Simulation summary

initially clean Rh(111) after adsorption of 12.1 N atoms per nm², periodic surface cell, 0.75 nm² in area by r2SCAN+rVV10 (remark: a rebuilt layer, which a real surface needn't reach; from a provisional projection; r2SCAN+rVV10's magnetism here may be an artefact) → ⟨ICOHP⟩ of N–Rh bonds, added N bound to 3 Rh -4.93 eV, average N–Rh ICOBI of added N atoms coordinated to 3 Rh 0.74